Calculated properties

compound, symmetry, case, functional, cell volume per atom [Å3/atom]
CS2, Cmce, at 6 GPa, rev-vdW-DF2, 18.2
In3Al2N3As2, R3m, at 1.5 GPa, LDA, 17.3
ZnSbTe, Pmn21, -, HSE06, 26.6
VSnS2Se2, P-3m1, -, r2SCAN+rVV10, 22.0